Calculated properties

r2SCAN on HSE06 geometries predicts that the (Mg<sub>Al</sub>–Cl<sub>O</sub>) defect complex in alpha-Al<sub>2</sub>O<sub>3</sub> (charge +1, spin 1/2, about C1 symmetry) (remark: this charge is never the stable one) has a total aluminum spin population of -0.02 electrons, a total chlorine spin population of 0.01 electrons, a total magnesium spin population of 0.00 electrons and a total oxygen spin population of 1.01 electrons.